Calculated properties

* ferroelectric o-phase (Pca21) ZrO₂ (001) layer between two grounded Mo (110) contacts, 8 cation planes thick, bcc Mo strained to fit the film, abrupt single-domain model, polarization counted from cubic fluorite, with 1/2 O removed and 1/2 N added for each outermost cation at its top interface, polarized toward the top interface, at the interface that the polarization points away from: r2SCAN+rVV10 (remark: not checked against measurements) areal density of contacts from the film's O to the electrode's Mo 18.8 per nm², shortest length of contacts from the film's O to the electrode's Mo 2.07 Å, mean length of contacts from the film's O to the electrode's Mo 2.19 Å, areal density of contacts from the film's Zr to the electrode's Mo 27.5 per nm², shortest length of contacts from the film's Zr to the electrode's Mo 2.92 Å, mean length of contacts from the film's Zr to the electrode's Mo 3.42 Å